HSE06 ΔSCF on r2SCAN geometries run on HZO (space group Pc), (Si_Hf–W_Hf) defect complex, polar orthorhombic phase, Hf and Zr in alternate (001) planes, charge +2, atom: W with 7 O at 1.85 to 2.25 Å, part of the defect (remark: such values missed their lab check, which had only other elements) finished: W 4f binding energy minus that of tungsten substituting for hafnium in charge state +2 = -0.28 eV